Computed values

gallium zinc oxide (amorphous, 1 Ga per 5 Zn), O atom (bonded to 4 Zn; to 5 Zn without the defect; 2.99 Å from the defect) at interstitial H (charge +1; as a hydroxyl; nearest metals Zn at 2.4 Å, Zn at 2.5 Å, Zn at 2.6 Å, Zn at 2.8 Å and Zn at 2.8 Å) by HSE06 on r2SCAN geometries (remark: such values missed their lab check; a learned potential made the glass) -> ¹⁷O QCC (C_Q) 2.79 MHz
gas-phase reaction AlMeCl2(SMe2) → AlMeCl2 + Me2S by a collision-limit estimate on PBE0-D3(BJ) (remark: not checked against measurements) -> maximum possible log10 k∞ at 200 °C, k∞ in s⁻¹ 6.6, maximum possible log10 k∞ at 300 °C, k∞ in s⁻¹ 8.6, maximum possible log10 k∞ at 400 °C, k∞ in s⁻¹ 10.1
monoclinic ZrO2 in P21/c, Y on Zr's site next to interstitial H, in its lowest form at each charge by DD-r2SCAN (remark: the pair may not be bound; not checked against measurements) -> (0/-2) defect level above the top of the valence band 4.65 eV, pressure coefficient of ε(0/-2) − E$_{V}$ 30 meV/GPa, shift per unit pressure of the (0/-2) trap depth measured from the conduction band edge, E$_{C}$ − E$_{T}$ -28 meV/GPa
transition state in the aqueous oxidation of the Si-Si bond of SiH2-SiH2 in the ring SiH2(SiH2)5 (a cluster model of amorphous silicon) by peracetic acid, 3 further explicit waters, etchant at 1 mol/L, one-step oxidation; at this point: 2 Si-O bonds form, Si-Si breaks, O-O breaks and 4 H transfers by ωB97M-V/SMD//B3LYP-D4 -> Si-Si WBO (bond to leaving group) 0.77, IAO-derived charge of the silicon center 0.55 e, IAO charge on the leaving Si 0.17 e, Si-O WBO (bond being formed) 0.43
4H-SiC(000$\bar{1}$) surface with every top-layer C capped by one H, after 1.0 H per nm² are exchanged for I, simulation cell with a 0.98 nm² cross-section parallel to the surface by RPBE//r2SCAN+rVV10 (remark: on the hexagonally stacked one of this polytype's two terraces; r2SCAN+rVV10 missed its lab check on level shifts) -> ΔE$_{vac}$ vs. the unmodified surface (referenced to the potential deep in the slab) 0.46 eV
hexagonal rhenium (Re) in P6$_{3}$/mmc, No. 194, N$_{i}$ migration, N in 4-fold Re coordination at the rate-determining saddle point for three-dimensional diffusion by r2SCAN -> lower vibrational energy ħω of N perpendicular to the migration path (host atoms fixed) 63 meV, higher N vibrational frequency ħω normal to the jump path in a rigid host lattice 113 meV
sapphire (aluminum oxide), complex formed by an yttrium substitutional on aluminum and an oxygen vacancy defect, total magnetic moment 1 μB for q = -1 and 0 μB for q = -2 by r2SCAN (remark: the spin is unsure; a lower electronic state was found; such barriers missed their lab check, and real ones can be far lower) -> classical electron capture barrier at charge -1 from the configuration coordinate diagram 0.28 eV, electron capture barrier from Marcus theory (initial charge state -1) 0.28 eV
bixbyite (Ia-3) In$_{2}$O$_{3}$ with a hydroxylated (111) face carrying bridging OH at an areal density of 3.4 nm⁻², C atom (in C4H13N2OSn; bonded to 3 H and N; one of 4 alike) of the adsorbed product of the step O-Sn(NMe2)3* + H2O → O-Sn(NMe2)2(OH)* + HNMe2 (earlier: Sn(NMe2)4 binds at O-H and loses NMe2 as HNMe2), surface concentration Γ = 0.56 nm⁻² by PBEsol ΔSCF on r2SCAN+rVV10 geometries (remark: not checked against measurements; the product may have lower forms) -> shift in C 1s binding energy from that of C bonded to 3 H and N in tetrakis(dimethylamido)tin(IV) vapour -1.23 eV
vitreous GeO$_{2}$, reaction Ge-O + NH3 → Ge-NH2 + H-O of one molecule with one Ge-O bond, attack at the Ge of one GeO4 unit, 1.77 Å bond taken as typical, leaving O shared by 2 Ge with a bridging angle of 113° by transition-state theory on r2SCAN+rVV10 (remark: not checked against measurements; a learned potential made the glass; other bonds change too; may be several orders of magnitude too high; the attacked bond doesn't fully break; no tunnelling or back reaction) -> log10 of the rate in s⁻¹, normalized per bond, at the equilibrium gas loading for 1 bar and 25 °C -22.0
W at the coincidence-site interface formed by Cu(111) and 3C-SiC($\bar{1}$$\bar{1}$$\bar{1}$) with C termination, Γ = 1/0.72 atoms/nm², 13:9 interface supercell, twisted by 13.9°, SiC lattice strained -1.4% and -1.4% by r2SCAN (remark: not checked against measurements; an idealized interface, with no sites tried inside the SiC) -> minimum segregation energy over all sites, relative to a substitutional site in bulk Cu (negative if bound) -0.86 eV
decomposition of NiCl$_{2}$* to NiCl* + Cl* over Al/Ni-terminated NiAl(110) in the presence of coadsorbed C$_{2}$H$_{5}$ (5.3 nm⁻²), 0.94 nm² of surface per periodic cell by rev-vdW-DF2 (remark: this method missed its lab check on clean surfaces' barriers; the layer rearranges into a lower form than its reference; the layer has a lower arrangement that the search missed; the saddle has no imaginary mode on a rigid slab; counts from the reactant's rearranged layer; the top may be too high, as its layer is in a higher form than the reactant's) -> transition-state energy relative to the adsorbed reactant 0.37 eV
trigonal diniobium nitride (Nb$_{2}$N) in P$\bar{3}$1m, No. 162, sodium substitutional on niobium by r2SCAN -> q$_{Bader}$(Na) 0.77 e, μ(Na) 0 Bohr magnetons, defect relaxation volume 1.3 Å³, nearest Na–N separation 2.25 Å
H-covered Ag(111) at a coverage of 6.9 H atoms/nm², starting from the clean surface, reaction 1/2 H2(g) → H(surface), simulation cell with a 0.86 nm² cross-section parallel to the surface by r2SCAN+rVV10 (remark: this method missed its lab check) -> mean reaction energy between zero coverage and this coverage 0.08 eV, mean reaction energy between 4.6 nm⁻² and this coverage 0.09 eV
the aqueous cleavage of the Si-C bond of Si(CH3)(OH)2-CH3 (a cluster model of a low-k organosilicate) by water, 3 further explicit waters, in pure water, an alternative to the lowest path found, direct path with no adduct by ωB97M-V/SMD//B3LYP-D4 (remark: this method missed its lab check) -> Gibbs energy of activation at 25 °C taken as the largest increase from the reactants or any preceding minimum 221.9 kJ mol⁻¹
m-hafnia, complex formed by a barium substitutional on hafnium and a tantalum substitutional on hafnium, charge 0, spin 1/2, about C1 symmetry, nucleus: Ba with 8 O at 2.41 to 3.28 Å, part of the defect, 4.42 Å from the atom with the most spin by DD-PBE0 on HSE06 geometries (remark: this charge is never the stable one) -> Ba-137 NQCC -117 MHz, net spin within the atom's Voronoi cell 0.023 electrons
single oxygen vacancy flanked by 2 N that substitute for 2 O, near the interface of amorphous Al$_{2}$O$_{3}$ on amorphous SiO$_{2}$, distance from interface 1 into the amorphous Al$_{2}$O$_{3}$: 0.6 Å by TASK (remark: one site in one model; one charge is only metastable; the glass itself may hold the carrier; a nearby site is lower; a lower state of another sort isn't counted; includes a wider rearrangement of the stack; the same calculation in HSE06 missed its lab check) -> E$_{t}$ − E$_{v}$ (+1/0), a-Al$_{2}$O$_{3}$ -0.04 eV
α-cristobalite SiO$_{2}$(101) slab with 4.9 single Si–OH groups per square nanometer of surface, reaction O-SiHCl2* + O → O-SiCl2* + OH (hydrogen abstraction by a radical; following O-H* + SiHCl3 → O-SiHCl2* + HCl; the grafted Si is bonded to one O of the surface), calculated in a cell of 1.63 square nanometers by HSE06-D3(BJ)//r2SCAN+rVV10 -> computed pre-reaction bandgap of the thin slab with surface states included 7.79 eV, E$_{HOMO}$ − E$_{vac}$ of the slab before the reaction step -9.00 eV, pre-reaction slab LUMO (vs. vacuum) -1.21 eV
bare Al(111), band of the symmetric C-H stretch of CH3 bonded to Si (3 modes per cell) at the reacting site before the step SiMe3* → SiMe2* + Me* (earlier: SiMe3(NMe2) dissociates at its bond to NMe2), 1.1 nm² cell by r2SCAN+rVV10 (remark: not checked against measurements) -> IR band intensity per simulation cell (electric field along the surface normal) 16 km/mol
diffusion of the interstitial N along the (114)[1-10] symmetric tilt grain boundary in C11b WSi2 by RPBE (remark: not checked against measurements) -> ΔE$_{m}$ ([1$\bar{1}$0]) 1.49 eV, ΔE$_{m}$ ([22$\bar{1}$]) 1.49 eV, minimum migration barrier over directions, relative to the bulk value 0.68 eV, migration barrier in the easiest direction minus the bulk's, plus the segregation energy -1.42 eV
vitreous As$_{2}$Se$_{3}$, reaction Se-Se + H2 → Se-H + H-Se of one molecule with one Se-Se bond, at one typical 2.36 Å bond, attacked Se bonded to 1 Se and 1 As, leaving Se bonded to 1 Se and 1 As at 97° to the bond by r2SCAN+rVV10 (remark: barely checked against measurements; a learned potential made the glass; other bonds change too; probably about 0.2 eV too low, to judge by coupled cluster on molecules) -> saddle-point energy (isolated molecule + pristine glass taken as zero) 1.50 eV, barrier to reaction from the molecule's energetically most favourable state beside the bond 0.95 eV
the gas-phase abstraction AlH(CH3)2 + F → AlH(CH2)(CH3) + HF by CCSD(T)//ωB97X-D3(BJ) -> molar reaction enthalpy Δ$_{r}$H at T = 298 K -158.5 kJ mol⁻¹
SiH$_{2}$Cl$_{2}$* → SiH$_{2}$Cl* + Cl* step on a CoSi(100) slab with Co/Si termination and 3.2 Me-amd per nm² already adsorbed, 1.56 nm² cell, Me-amd: N,N'-dimethylacetamidinate by harmonic transition-state theory on rev-vdW-DF2 (remark: this method missed its lab check on clean surfaces' barriers; the layer has a lower arrangement that the search missed; any barrier to entering the layer is left out) -> log10 of the reactive sticking probability at 300 °C, assuming no blocking by the layer -4.9
short-circuited TaN(111)/Hf$_{0.5}$Zr$_{0.5}$O$_{2}$(001)/TaN(111) capacitor with a polar Pca2_1 film and Ta-terminated electrodes, monodomain ordered-alloy film 8 cation layers thick, rock-salt TaN strained into registry with it, atomically sharp interfaces, cubic fluorite taken as zero polarization, H added to the top interface at 1/2 per outermost cation, P$_{down}$ state (away from the top electrode) by RPBE on r2SCAN+rVV10 geometries (remark: not checked against measurements; an electrode reconstructed in the reference capacitor) -> change in the top electron barrier on going from the stoichiometric to the off-stoichiometric interface -0.10 eV
adsorbate-free Cu(100), O atom (bonded to H and O, and to Cu of the surface; one of 2 alike) of intact adsorbed H2O2, surface concentration Γ = 0.99 nm⁻² by r2SCAN ΔSCF on r2SCAN+rVV10 geometries (remark: at best metastable, as a reacted form is lower) -> O 1s binding energy (referenced to the Fermi level, calibrated to one measured line) 532.30 eV